With r2SCAN meta-GGA, we obtain for Ga on top of Si (001) an energy per unit interface area of 0.93 J/m^2.